Simulation summary

Y3NiIn3Si2 (P31m), V_Y⁰ defect, 27-atom host supercell / DFT-PBEsol / DOS near E_F (about ±0.4 eV): 0.434 states/eV per atom
Sc6InGa (P4/mmm), V_Sc⁰ defect (next to 4 In and 8 Sc), 32-atom host supercell / DFT (LDA) (remark: doubtful: the average over energy may be far from the value at the Fermi level itself, and can even change the other way) / DOS near E_F (about ±0.4 eV): 1.361 states/eV per atom
PtPdCu6 (P4/mmm), V_Cu⁰ defect (next to 8 Cu, 2 Pd and 2 Pt), 32-atom host supercell / DFT-HSE06 / DOS near E_F (about ±0.4 eV): 0.244 states/eV per atom
AgSn2Sb (R-3m) / r²SCAN+SOC / DOS near E_F (about ±0.4 eV): 0.425 states/eV per atom
In3Ga3N5As (Cm) / DFT-PBEsol / DOS near E_F (about ±0.4 eV): 0.087 states/eV per atom
BaPd2Bi3 (R-3m), N_i⁰ defect, 24-atom host supercell / DFT-PBEsol / DOS near E_F (about ±0.4 eV): 0.460 states/eV per atom
TaS2 (tantalum disulfide) (R-3m) / rMS-RPBEl / DOS near E_F (about ±0.4 eV): 0.456 states/eV per atom
MgFeBi2O6 (R3), As substituting for Bi (site 2 of 2), 1 in 8 / DFT-PBEsol / DOS near E_F (about ±0.4 eV): 0.289 states/eV per atom / spin polarisation in the vicinity of the Fermi level: -84.76 % / total spin magnetic moment of the cell: 16 Bohr magnetons / maximum local spin moment: 3.770 Bohr magnetons
Hf2CuAs4 (P-4m2) / DFT-PBEsol / DOS near E_F (about ±0.4 eV): 0.238 states/eV per atom
Pd12Bi11AsSb4 (P1) / DFT-PBEsol / DOS near E_F (about ±0.4 eV): 0.472 states/eV per atom
MgSc4In3 (Pmma), neutral In vacancy (site 3 of 3), 32-atom cell / MS1 / DOS near E_F (about ±0.4 eV): 0.830 states/eV per atom
PuPt5 (F-43m) / BEEF-vdW (remark: not the ground state) / DOS near E_F (about ±0.4 eV): 1.594 states/eV per atom / spin polarisation in the vicinity of the Fermi level: 56.64 % / maximum local spin moment: 4.708 Bohr magnetons
PtAu11Sn12Sb12 (R3) / OFR2 / DOS near E_F (about ±0.4 eV): 0.484 states/eV per atom
rock-salt scandium monosulphide, substitutional Na impurity at the Sc site, 1 in every 16 substituted / r²SCAN+rVV10 / DOS near E_F (about ±0.4 eV): 0.483 states/eV per atom
Ti4WAl2C3 (R3m) / DFT (LDA) / DOS near E_F (about ±0.4 eV): 0.354 states/eV per atom
2H-niobium diselenide, P_Se defect, 1 out of 16 / rev-vdW-DF2 (remark: doubtful: the cells may differ in a second way, such as a distortion that only some of them made, so their differences needn't come from the stated change) / DOS near E_F (about ±0.4 eV): 0.611 states/eV per atom
Nb5Se4 (I4/m), Y substituting for Nb (7-fold site), 1 in 15 / TM / DOS near E_F (about ±0.4 eV): 0.523 states/eV per atom
Hf2Ru (I4/mmm) / MS0 / DOS near E_F (about ±0.4 eV): 0.934 states/eV per atom
HfAuIn (P-6m2), Al_In defect, 1 out of 12 / r²SCAN+SOC (remark: doubtful) / DOS near E_F (about ±0.4 eV): 0.446 states/eV per atom
NiAu3 (P4/mmm), C_i⁰ defect, 32-atom host supercell / r²SCAN+SOC (remark: doubtful: the average over energy may be far from the value at the Fermi level itself, and can even change the other way) / DOS near E_F (about ±0.4 eV): 0.531 states/eV per atom
Ta6RhPt5 (Immm), Rh_Ta⁰ defect (next to 6 Pt, 2 Rh and 4 Ta), 36-atom host supercell / DFT-PBEsol / DOS near E_F (about ±0.4 eV): 0.604 states/eV per atom
La6As2SbBi2P (C2/m) / DFT-r2SCAN / DOS near E_F (about ±0.4 eV): 0.147 states/eV per atom / energy of mixing ΔE_mix (reference states: La6As2SbBi3 and La6As2SbP3, both in space group C2/m): 11.32 meV per atom
Co2ZrSi2 (I4/mmm), Pd_Co defect, 1 out of 10 / vdW-DF2 / DOS near E_F (about ±0.4 eV): 0.590 states/eV per atom
Pt2Cu3Zn3 (Pmmm) / DFT-PBEsol / DOS near E_F (about ±0.4 eV): 0.290 states/eV per atom
Ir2AuZn4 (Cmmm), Cd substituting for Zn (11-fold site), 1 in 16 / HSE12 / DOS near E_F (about ±0.4 eV): 0.206 states/eV per atom
Hf3TiAl8 (R3m), Nb substituting for Ti, 1 in 4 / HISS / DOS near E_F (about ±0.4 eV): 0.286 states/eV per atom
Mn2CoSi (I4/mmm), Co_Si⁰ defect, 32-atom host supercell / DFT-r2SCAN (remark: doubtful: the cell may not be fully relaxed) / DOS near E_F (about ±0.4 eV): 0.606 states/eV per atom / total spin magnetic moment of the cell: 54.52 Bohr magnetons
HfZr2B6 (P-31m), neutral Zr vacancy, 27-atom cell / DFT-PBEsol / DOS near E_F (about ±0.4 eV): 0.180 states/eV per atom
Pt4Ni2GeSi2 (Pm) / v2-sregTM / DOS near E_F (about ±0.4 eV): 0.278 states/eV per atom
Mn2NiGe (P4/mmm) / BEEF-vdW / DOS near E_F (about ±0.4 eV): 0.925 states/eV per atom / spin polarisation in the vicinity of the Fermi level: -34.89 % / maximum local spin moment: 2.881 Bohr magnetons
ScTiCu4Al2 (P4/mmm), V_Sc⁰ defect, 32-atom host supercell / rev-vdW-DF2 / DOS near E_F (about ±0.4 eV): 0.429 states/eV per atom
Mo7CrN8 (P3m1) / DFT (LDA) / DOS near E_F (about ±0.4 eV): 0.427 states/eV per atom